According to r²SCAN + harmonic transition-state theory, Ar hopping between interstitial positions in Al [Fm3̄m, #225] (ground state Ar on an Al site with the Al atom pushed out, 1 bar Ar, dilute limit, no compound formation) (remark: not checked against measurements; the small cell strains the interstitial, raising its energy; the small cell strains the saddle, raising its energy; reaching this path from the most stable site may cost more) has a log10 of the permeability in atoms/(m s) (100 °C) of -106.9, a log10 of the permeability in atoms/(m s) (400 °C) of -52.0 and a log10 of the permeability in atoms/(m s) (800 °C) of -26.5.
According to r²SCAN+rVV10 + harmonic transition-state theory on rescaled r²SCAN geometries and vibrations, P hopping between interstitial positions in Mo₃Si [Pm3̄n, #223] (PH₃/H₂ atmosphere at 1 bar per gas, treated as a dilute solid solution with no compound precipitation) (remark: not checked against measurements) has a log10 of the permeability in atoms/(m s) (100 °C) of -50.0, a log10 of the permeability in atoms/(m s) (400 °C) of -17.5 and a log10 of the permeability in atoms/(m s) (800 °C) of -2.3.
At the r²SCAN + harmonic transition-state theory level, O hopping between interstitial positions in Nb₄N₃ [I4/mmm, #139] (stable site: O in place of N, N pushed out, fastest path inside the (001) plane, 1 bar partial pressure of both H₂O and H₂, dilute, no compound forming) (remark: not checked against measurements; the lowest interstitial has a host atom off its site, which may take a high barrier to reach; in the undisturbed crystal it would dissolve less, bind to vacancies more strongly and perhaps move faster; one saddle of the network is mostly a move of host atoms, with an assumed prefactor; a lower path may have been missed; reaching this path from the most stable site may cost more; beyond the dilute limit, so only a formal value) shows a log10 of the permeability in atoms/(m s) (100 °C) of -19.8, a log10 of the permeability in atoms/(m s) (400 °C) of -1.8 and a log10 of the permeability in atoms/(m s) (800 °C) of 6.7.
At the r²SCAN+rVV10 + harmonic transition-state theory on rescaled r²SCAN geometries and vibrations level, Br hopping between interstitial positions in WC [P6̄m2, #187] (Br replacing C at rest, the C atom expelled, fastest in-plane direction of (001), under 1 bar of Br₂ gas, ideal dilute solution, no compound phase) (remark: not checked against measurements; the small cell strains the interstitial, raising its energy; the small cell strains the saddle, raising its energy; one saddle of the network is mostly a move of host atoms, with an assumed prefactor; a lower path may have been missed) shows a log10 of the permeability in atoms/(m s) (100 °C) of -214.5, a log10 of the permeability in atoms/(m s) (400 °C) of -111.3 and a log10 of the permeability in atoms/(m s) (800 °C) of -63.3.